Computed values

According to a mean-field microkinetic model on optB88-vdW//rev-vdW-DF2 (worse than guessing on published processes), thermal atomic layer deposition of Ir on Ir(111) from IrH(PF$_3$)$_4$ and H$_2$O$_2$, with IrH(PF$_3$)$_4$ dosed first (doses: 10 Pa for 2 s then 100 Pa for 10 s, with 5 s purges) (remark: this model missed its lab check; self-limited growth) has a net growth per cycle of iridium at a deposition temperature of 100 °C of 3.7 atoms/nm², a net growth per cycle of iridium at a deposition temperature of 200 °C of 4.4 atoms/nm² and a net growth per cycle of iridium at a deposition temperature of 300 °C of 2.8 atoms/nm².